Simulation summary

According to r2SCAN-D4//PBE0-D3(BJ), the gas-phase reaction NbOI3 → NbOI2 + I (remark: not checked against measurements) has a DH_298 (bond dissociation enthalpy) of 301.6 kJ mol⁻¹.
At the r2SCAN-D4//PBE0-D3(BJ) level, the gas-phase reaction Fe(thd)2 → Fe(thd) + thd (thd: 2,2,6,6-tetramethyl-3,5-heptanedionato) (remark: not checked against measurements; a ground state's spin is unsure) shows a DH_298 (bond dissociation enthalpy) of 486.1 kJ mol⁻¹.
According to CCSD(T)//PBE0-D3(BJ), the gas-phase reaction ZnHPh → ZnH + Ph (remark: not checked against measurements) has a DH_298 (bond dissociation enthalpy) of 362.5 kJ mol⁻¹.
At the CCSD(T)//PBE0-D3(BJ) level, the gas-phase reaction SnCl2(OH)2 → SnCl(OH)2 + Cl shows a DH_298 (bond dissociation enthalpy) of 357.3 kJ mol⁻¹.
At the r2SCAN-D4//PBE0-D3(BJ) level, the gas-phase reaction Mo(CO)5(thf) → Mo(CO)5 + THF (thf: tetrahydrofuran) (remark: this method missed its lab check) shows a DH_298 (bond dissociation enthalpy) of 106.3 kJ mol⁻¹.
At the ωB97M-V//PBE0-D3(BJ) level, the gas-phase reaction Sr(NEtMe)2 → Sr(NEtMe) + NEtMe (remark: not checked against measurements) shows a DH_298 (bond dissociation enthalpy) of 262.4 kJ mol⁻¹, a ΔG (298 K, 1 bar) of 205 kJ mol⁻¹, a ΔG (500 K, 1 bar) of 165 kJ mol⁻¹ and a ΔG (700 K, 1 bar) of 125 kJ mol⁻¹.
At the PBE0-D3(BJ) level, the gas-phase reaction SbEt3 → SbEt2 + Et shows a DH_298 (bond dissociation enthalpy) of 226.9 kJ mol⁻¹ and an entropy of reaction, ΔS_rxn (T = 298 K, P = 1 bar) of 196 J/(mol K).
According to ωB97M-V//PBE0-D3(BJ), the gas-phase reaction YCl3(NMe3) → YCl3 + NMe3 (remark: not checked against measurements) has a DH_298 (bond dissociation enthalpy) of 166.7 kJ mol⁻¹, a ΔG (298 K, 1 bar) of 118 kJ mol⁻¹, a ΔG (500 K, 1 bar) of 84 kJ mol⁻¹ and a ΔG (700 K, 1 bar) of 50 kJ mol⁻¹.